First-principles data

Compound; Space group; Functional; Result
ScMg2SnC; P4/mmm; DFT (r2SCAN); "ħω_p (intraband, unscreened) 4.56 eV; minimum unscreened ħω_p over polarizations 3.98 eV; lowest plasmon excitation energy 15.03 eV; −ε1/ε2 at 633 nm 0.27; solar absorptance αs (opaque) 46 %; T_vis of a 10 nm film 41 %"
PtBaAs; I41md; r2SCAN+rVV10; "ħω_p (intraband, unscreened) 3.09 eV; minimum unscreened ħω_p over polarizations 2.48 eV; lowest plasmon excitation energy 12.54 eV; −ε1/ε2 at 633 nm 0.15; solar absorptance αs (opaque) 56 %; T_vis of a 10 nm film 46 %"
VTaC2; R-3m; DFT (r2SCAN); "ħω_p (intraband, unscreened) 4.55 eV; lowest plasmon excitation energy 11.62 eV; −ε1/ε2 at 633 nm 0.03; solar absorptance αs (opaque) 42 %; T_vis of a 10 nm film 31 %; avg. Im ε_inter for λ from 800 to 2500 nm 47"
NiZr5Sb3; P63/mcm; DFT (r2SCAN); "ħω_p (intraband, unscreened) 3.13 eV; minimum unscreened ħω_p over polarizations 2.21 eV; lowest plasmon excitation energy 17.63 eV; solar absorptance αs (opaque) 47 %; T_vis of a 10 nm film 27 %; hyperbolic spectral bandwidth Δ(ħω) 0.00 eV"
YBa2S3; C2/m; r2SCAN+rVV10; "ħω_p (intraband, unscreened) 3.36 eV; lowest plasmon excitation energy 1.67 eV; optical transparency window width ΔE above the plasmon 1.85 eV; solar absorptance αs (opaque) 61 %; T_vis of a 10 nm film 96 %; hyperbolic spectral bandwidth Δ(ħω) 0.00 eV"
antiperovskite MgCo3C; Pm-3m; DFT (r2SCAN); "ħω_p (intraband, unscreened) 2.31 eV; lowest plasmon excitation energy 16.88 eV; −ε1/ε2 at 633 nm 0.11; solar absorptance αs (opaque) 44 %; T_vis of a 10 nm film 26 %; avg. Im ε_inter for λ from 800 to 2500 nm 36"
AgNi2Y6; Immm; DFT (r2SCAN); "ħω_p (intraband, unscreened) 1.58 eV; minimum unscreened ħω_p over polarizations 1.32 eV; lowest plasmon excitation energy 12.15 eV; −ε1/ε2 at 633 nm 0.31; solar absorptance αs (opaque) 42 %; T_vis of a 10 nm film 29 %"
Pt2CaSi2; I4/mmm; DFT (r2SCAN); "ħω_p (intraband, unscreened) 6.35 eV; minimum unscreened ħω_p over polarizations 3.96 eV; lowest plasmon excitation energy 16.76 eV; −ε1/ε2 at 633 nm 0.67; solar absorptance αs (opaque) 30 %; T_vis of a 10 nm film 26 %"
Sr6Zn5In; Cmmm; DFT (r2SCAN); "ħω_p (intraband, unscreened) 3.72 eV; minimum unscreened ħω_p over polarizations 3.56 eV; lowest plasmon excitation energy 9.48 eV; −ε1/ε2 at 633 nm 0.63; solar absorptance αs (opaque) 32 %; T_vis of a 10 nm film 37 %"
SnRh5P; P4/mmm; DFT (r2SCAN); "ħω_p (intraband, unscreened) 4.30 eV; minimum unscreened ħω_p over polarizations 4.11 eV; lowest plasmon excitation energy 21.07 eV; solar absorptance αs (opaque) 37 %; T_vis of a 10 nm film 17 %; hyperbolic spectral bandwidth Δ(ħω) 0.00 eV"
Ga7Ni4La3; C2/m; DFT (r2SCAN); "ħω_p (intraband, unscreened) 3.07 eV; minimum unscreened ħω_p over polarizations 2.30 eV; lowest plasmon excitation energy 13.69 eV; −ε1/ε2 at 633 nm 0.29; solar absorptance αs (opaque) 38 %; T_vis of a 10 nm film 24 %"
AlZnNiSc; F-43m; DFT (r2SCAN); "ħω_p (intraband, unscreened) 4.17 eV; lowest plasmon excitation energy 14.98 eV; −ε1/ε2 at 633 nm 0.17; solar absorptance αs (opaque) 46 %; T_vis of a 10 nm film 35 %; avg. Im ε_inter for λ from 800 to 2500 nm 31"